First-principles data

Crystal, Symmetry, System, Functional, Result
Rh3Cu7, C2/m, -, r2SCAN, mean interband ε″ (800–2500 nm) 58
YPu2F8, C2/m, -, r2SCAN+U, 2p orbital population per F atom (occupied states) 5.5; occupied F 2p band centre relative to E_F -7.81 eV
Hf3IrAl3Si2, P-62m, -, r2SCAN, volume per atom 16.5 Å³/atom
SrAuGa2Sn, Imm2, 119Sn Mössbauer spectrum, r2SCAN, tin isomer shift referenced to SnO2 or CaSnO3 2.02 mm/s; Sn quadrupole splitting 0.84 mm/s; electric field gradient V_zz at Sn -10.1 ×10²¹ V/m²; tin electric field gradient (EFG) asymmetry parameter 0.20
La3Pt4Ga7, C2/m, -, r2SCAN, average La Bader charge 1.55 e; average Pt Bader charge -1.43 e; average Ga Bader charge 0.15 e
ZnF6, P-1, -, r2SCAN+rVV10, shear modulus μ 10.4 GPa; modulus of elasticity 27.5 GPa; Poisson ratio (ν) 0.32; D_calc 3.40 g/cm³; B 19.6 GPa; universal elastic anisotropy index 5.6
Ni3PtSi2, P4mm, -, r2SCAN, volume-normalized absorption cross section of a small nanosphere in water (400–700 nm) 14 μm²/μm³; volume-normalized absorption cross section of a small nanosphere in water (700–1350 nm) 5.0 μm²/μm³
LaRhPtIn, P-3m1, -, r2SCAN, volume per atom 21.5 Å³/atom